DFT results

Task: estimate the r2SCAN meta-GGA result for PdSb2 (space group Pa-3).
Answer: highest phonon energy 24 meV

Q: What does PBEsol + SOC give for CuIrBa2 (space group R3m)?
A: The highest phonon energy is 25 meV.

Task: estimate the r2SCAN meta-GGA result for Sc4GeTe3 (space group Cmmm).
Answer: highest phonon energy 29 meV

Task: estimate the PBEsol + SOC result for GaAuV4C2 (space group P-6m2).
Answer: highest phonon energy 92 meV